Within rev-vdW-DF2 on r2SCAN+rVV10 geometries, the reaction Si-C + HBr → Si-Br + H-C of one molecule with one Si-C bond in a-SiCN:H with 39 at.% H (modeled as Si36N22C28H54) (at one 1.87 Å bond picked for a low product, with the attacked Si bonded to 1 H, 1 N and 2 C, and the leaving C to 4 Si at angles of 104°, 108° and 129° to the bond) (remark: the same calculation in r2SCAN+rVV10 missed its lab check on reaction energies; the glass is a bond-switching model) is found to have a reaction energy relative to the gas-phase molecule and the pristine glass (negative = exothermic) of -1.43 eV.